First-principles data

## a single Hf adatom at an A step (with a square microfacet) of Ir(111)
transition-state theory on r²SCAN+rVV10 results
remark: this method missed its lab check on barriers
k$_{hop}$,down per path (T = 25 °C): 9e-05 s⁻¹
k$_{hop}$,down per path (T = 100 °C): 0.18 s⁻¹
k$_{hop}$,down per path (T = 250 °C): 990 s⁻¹
k$_{hop}$,down per path (T = 400 °C): 120000 s⁻¹